Computed values

PET-OMat-S (machine-learned potential) predicts that TiPtGe (P4̄3m, cubic) has an energy of formation of -0.6 eV per atom.